Simulation summary

α-cristobalite SiO$_2$ (101) with silanol number α$_{OH}$ = 4.9 nm⁻² (single silanols), surface O atom (bonded to H and Si, and to Ta of the adsorbate; donating an H bond to O; level with the adsorbate-free surface's top heavy atom) beside intact adsorbed Ta(OMe)5, 0.61 nm⁻² coverage / r2SCAN+rVV10 / length of the O–H bond: 0.97 Å / length of the O–Si bond: 1.65 Å / distance from surface O to the bonded Ta atom of the adsorbate: 2.34 Å / H···O distance of the donated hydrogen bond: 2.24 Å